Computed values

an InGa₂BAs₄(010) slab [#8] (5.9 Å film) was studied in DFT (PBEsol), where its specific surface energy equals 0.60 J m⁻².
Within HISS, a nanosheet of CaS₂O₆ [#146] (1 layer) is found to have an electron affinity χ of 1.67 eV.
S at the As position (S_As) in La₂PdZnAs₂O₂ [#115] (1 in 8) was studied in PBEsol+DMFT, where its max. long-lived d moment (PM state) equals 0.039 μB and its maximum equal-time d-shell moment equals 0.792 μB.
The (100) surface of VPt4 [I4/m] (9.2 Å film) was studied in PET-OMat-S (machine-learned potential), where its specific surface energy equals 2.23 J m⁻².